{"formula": "MnFeB", "sg": "Fmmm", "case": "(301) surface", "xc": "r2SCAN", "surface energy σ [J m⁻²]": 2.5}